DFT results

[r2SCAN ΔSCF on HSE06 geometries] SiO2 on the polar faces of GaN, Si atom (bonded to 4 O at 1.61 to 1.63 Å; 5.1 Å into the amorphous SiO2 from the interface at the N face (000-1) of GaN) in a stack (remark: atoms' shifts narrowly missed their lab check; one small model of the interface; the frozen core made Si's shifts 12% too large in test molecules): Si 2p XPS peak shift towards higher binding energy from the average position inside the amorphous SiO₂ = -0.15 eV
[r2SCAN ΔSCF on r2SCAN+rVV10 geometries] amorphous SiO₂ bearing 4.1 silicon-bound CH₃ groups per square nanometer, C atom (in C3H6O; bonded to 3 H and C; one of 2 alike) of reacted acetone (turned into C4H9O (with CH3 from the slab, on Si)), 0.69 nm⁻² coverage (remark: not checked against measurements; one small patch, and a learned potential made the glass; other products may be lower): core-level C 1s binding-energy shift (relative to C bonded to 3 H and C in gaseous acetone) = -1.24 eV, initial-state part of the C 1s shift (relative to C bonded to 3 H and C in gaseous acetone) = -0.42 eV, final-state (screening) part of the C 1s shift (relative to C bonded to 3 H and C in gaseous acetone) = -0.82 eV